Simulation summary

When Sc3IrGa2Al3 (space group P-62m) is calculated with r2SCAN, the modulus of rigidity (G) is 78.8 GPa, the elastic modulus (E) is 191 GPa, the Poisson ratio (ν) is 0.21, the density ρ is 5.75 g/cm³, the K is 110 GPa and the universal anisotropy factor AU is 0.16. We ran r2SCAN on Mn3Rh (space group I4/mmm) and found that its modulus of rigidity (G) is 72.7 GPa, its elastic modulus (E) is 182 GPa, its Poisson ratio (ν) is 0.25, its density ρ is 7.90 g/cm³, its K is 121 GPa and its universal anisotropy factor AU is 1.1.